First-principles data

Compound & Symmetry & Functional & Remark & Bulk modulus [GPa] \\
\hline
Hf$_{3}$GaC & Cmcm & DFT-PBEsol & - & 156 \\
ordered InAs$_{0.375}$Sb$_{0.625}$ & P$\bar{1}$ & DFT-PBEsol & - & 59 \\
Co$_{3}$IrAl$_{4}$ & Pmmm & DFT-HSE06 & - & 216 \\
TaCl$_{3}$Br & C2/m & DFT (LDA) & doubtful: it relaxed to a cell whose proportions differ from the given one's by over 8% & 34 \\
W$_{4}$AlSe$_{8}$ & F$\bar{4}$3m & PET-MAD-S 1.6 (machine-learned potential) & doubtful: the cell is unstable against strain in DFT & 94 \\
ZrNb4Mn5 & P4/mmm & MACE-MPA-0 (machine-learned potential) & - & 203 \\
BaZnTiSe$_{4}$ & P4/nbm & PET-OMat-S (machine-learned potential) & - & 24 \\
Fr$_{3}$KBr$_{2}$Cl$_{2}$ & Cmmm & DFT-PBEsol & - & 14 \\
CrV2MoN4 & P3m1 & DFT-r2SCAN & - & 360 \\
Cu6Zn & R-3 & SevenNet-0 (machine-learned potential) & - & 134 \\
MnCo$_{2}$ & Cmcm & DFT-PBEsol & - & 306 \\
Ca$_{3}$HfTi$_{2}$Ir$_{3}$Ga$_{3}$ & Imm2 & PET-OMat-S+D3(BJ) (machine-learned potential) & - & 131 \\
HgGa$_{2}$Se$_{2}$ & C2/m & PET-MAD-S 1.6 (machine-learned potential) & - & 21 \\
CsLiZrF$_{6}$ & P312 & PET-MAD-S 1.6 (machine-learned potential) & - & 27 \\
Zr$_{2}$TiN & Immm & PET-OMAD-S (machine-learned potential) & - & 127 \\
LaZnGe & Cmcm & PET-OMAD-S (machine-learned potential) & - & 73 \\